{"compound": "NaCuZrS3", "space_group": "Pnma, no. 62", "method": "r²SCAN", "modulus of elasticity in shear [GPa]": 21, "Young modulus [GPa]": 55}
{"compound": "Gd7Ni2Te2", "space_group": "Imm2, no. 44", "method": "Boltzmann equation in r²SCAN", "remark": "without scattering by electrons or spins; metallic, and in good metals electrons carry most of the heat; the lattice part leaves out scattering by electrons, so may be too high", "max-to-min anisotropy ratio of the phonon thermal conductivity at 300 K from r²SCAN BTE calculations": 1.47, "worst-direction phonon thermal conductivity kph at 300 K (Boltzmann transport, r2SCAN) [W m-1 K-1]": 1.30, "directionally averaged lattice contribution to the thermal conductivity at 300 K (DFT, r2SCAN) [W m-1 K-1]": 1.53}
{"compound": "Mn2Pt5Ga", "space_group": "Pbam", "method": "r²SCAN", "remark": "the magnetic order is undecided", "largest atom-resolved magnetic moment [Bohr magnetons]": 4.10, "volume magnetization μ0M [T]": 0.00, "magnitude of the spin polarization at the Fermi level [%]": 0.00, "energy by which FM order is favored over the best competing order [meV per magnetic atom]": -4}
{"compound": "Ca2LaN", "space_group": "R-3m, no. 166", "method": "r²SCAN", "ρ [g/cm³]": 3.32, "E_hull (compound itself excluded from the hull) [meV/atom]": 86, "cohesive energy [eV/atom]": 3.91, "DOS at EF [per eV per atom]": 0.76}
{"compound": "LaTeCl", "space_group": "P4/nmm, no. 129", "method": "HSE06+D3", "ΔEf [eV/atom]": -2.33}
{"compound": "Cu2CdSiSe4", "space_group": "Pmn21, no. 31", "method": "HSE", "computed Eg^dir [eV]": 1.58, "computed band gap with SOC [eV]": 1.54, "ρ [g/cm³]": 5.32, "E_hull (compound itself excluded from the hull) [meV/atom]": -23}
{"compound": "Zn3AlRhO6", "space_group": "R3m, no. 160", "method": "r²SCAN", "modulus of elasticity in shear [GPa]": 58, "Young modulus [GPa]": 157}
{"compound": "Ba5As3O", "space_group": "I4/mcm", "method": "HSE", "computed bandgap [eV]": 0.85}
{"compound": "Chevrel-phase YMo6S8", "method": "r²SCAN", "bulk modulus K [GPa]": 95}
{"compound": "Ti3Co3Ga", "space_group": "Cmcm, no. 63", "method": "isotropic Eliashberg theory in r²SCAN", "superconducting transition temperature from isotropic Eliashberg theory [K]": 0.8}
{"compound": "Fe5Ga3Ge2", "space_group": "Cmcm, no. 63", "method": "r²SCAN", "modulus of elasticity in shear [GPa]": 68, "Young modulus [GPa]": 173}
{"compound": "RaNb8O14", "space_group": "Pbam, no. 55", "method": "r²SCAN", "ρ [g/cm³]": 6.84, "E_hull (compound itself excluded from the hull) [meV/atom]": 7, "cohesive energy [eV/atom]": 6.79}
{"compound": "ordered Mg0.25Cd0.75Se", "space_group": "P-43m, no. 215", "system": "(331) facet", "method": "r²SCAN", "E_surf [J/m^2]": 0.53}
{"compound": "MgAgIn2", "space_group": "P4/mmm, no. 123", "system": "spin-orbit: if heavy", "method": "linear response in r²SCAN", "electron-phonon coupling strength from r²SCAN with any correction for spin-orbit interaction": 0.56}
{"compound": "BaZnO2", "space_group": "P3121", "method": "Boltzmann equation in r²SCAN", "ratio of coherence conductivity κc to total lattice thermal conductivity κL at 300 K (BTE with the r2SCAN functional) [%]": 9.33, "max-to-min anisotropy ratio of the phonon thermal conductivity at 300 K from r²SCAN BTE calculations": 1.15, "worst-direction phonon thermal conductivity kph at 300 K (Boltzmann transport, r2SCAN) [W m-1 K-1]": 2.74, "average frequency-normalised phonon linewidth at 300 K (Boltzmann transport, r2SCAN) [%]": 3.16, "directionally averaged lattice contribution to the thermal conductivity at 300 K (DFT, r2SCAN) [W m-1 K-1]": 2.9}
{"compound": "ordered CdTe0.5Se0.5", "space_group": "P-4m2, no. 115", "method": "r²SCAN+rVV10", "ρ [g/cm³]": 5.71, "E_hull (compound itself excluded from the hull) [meV/atom]": 15, "cohesive energy [eV/atom]": 2.57}